With DFT-PBE, we obtain for PdP2 (C2/c) an average Pd-site bond length (4 nearest neighbors) of 2.357 angstrom.

Calculations on PdAs2 (C2/c) with DFT (LDA) yield an average Pd-site bond length (4 nearest neighbors) of 2.410 angstrom.